Computed values

monoclinic VSnS4 (vanadium tin sulfide) (No. 10), uniaxially strained by -0.8% along [001]; DFT (LDA); net magnetic moment μ: 0.1 Bohr magnetons per atom
tetragonal ZrMoCoSi2 (zirconium molybdenum cobalt silicide) (No. 119); DFT-PBEsol; net magnetic moment μ: 0.2 Bohr magnetons per atom
MnSn2 (I4/mcm); DFT-PBE; net magnetic moment μ: 0.7 Bohr magnetons per atom
MnCoNi2 (Pmmm), -0.75% uniaxial strain along [010]; DFT (LDA); net magnetic moment μ: 1.4 Bohr magnetons per atom
WCrN2 (P3m1), on the lattice of WMoN2; DFT-r2SCAN; net magnetic moment μ: 0.5 Bohr magnetons per atom
hexagonal Fe3Al4Sn6 intermetallic (No. 194); DFT-PBE; net magnetic moment μ: 0.0 Bohr magnetons per atom
monoclinic SnReSe4 (tin rhenium selenide) (No. 10), under an applied pressure of 1.5 GPa; r2SCAN+rVV10; net magnetic moment μ: 0.1 Bohr magnetons per atom
trigonal Rb2ReF6 (rubidium rhenium fluoride) (No. 164); DFT-HSE06; net magnetic moment μ: 0.3 Bohr magnetons per atom